{"compound": "butanal adsorbed on amorphous HfO2 with 6.7 OH per nm²", "system": "coverage 0.84 per nm², intact", "method": "r2SCAN+rVV10", "remark": "one small patch, and a learned potential made the glass; a bond of the surface opens", "shortest bond from adsorbate O to surface Hf [Å]": 2.16, "shortest bond from adsorbate C to surface O [Å]": 1.45, "largest change in C-O bond length on adsorption [Å]": 0.187, "largest change in C-H bond length on adsorption [Å]": -0.016, "largest change in C-C bond length on adsorption [Å]": 0.015}